Simulation summary

Q: What does r²SCAN give for the Cu1 Ni5 (110) surface (P4/mmm) (3.5 Å thick film)?
A: The net magnetic moment is 0.61 μB/atom.

Q: What does PBEsol give for the Cu3 Nb2 O8 (010) surface (P$\bar{1}$) (4.8 Å thick film) (remark: not the ground state)?
A: The net magnetic moment is 0.23 μB/atom.

Task: estimate the HSE03 result for Au4 Fe1 Mn1 Pd3 (Cm).
Answer: net magnetic moment 0.94 μB/atom

Task: estimate the r²SCAN result for CrAsSe (P213).
Answer: net magnetic moment 1.00 μB/atom